First-principles data

Within DFT (r2SCAN), TiAu₃Zn₅ in P6₃/mcm is found to have a Ti 3d electron count per atom (filled states) of 3.1, an occupied Ti 3d band center relative to the Fermi level of -1.62 eV, an Au 5d electron count per atom (filled states) of 9.7, an occupied Au 5d band center relative to the Fermi level of -5.30 eV, a Zn 3d electron count per atom (filled states) of 10 and an occupied Zn 3d band center relative to the Fermi level of -7.81 eV.

Within DFT (r2SCAN), Y2InN in R-3m is found to have a N 2p electron count per atom (filled states) of 4.1 and an occupied N 2p band center relative to the Fermi level of -3.63 eV.